Computed values

r²SCAN+rVV10 run on cubic Cs₂BeMnCl₆ (Fm-3m, no. 225) finished: average volume per atom = 24 Å^3/atom
r²SCAN+rVV10 run on monoclinic RbTl₂BSe₃ (P2₁, no. 4) finished: formation energy per atom = -0.6 eV/atom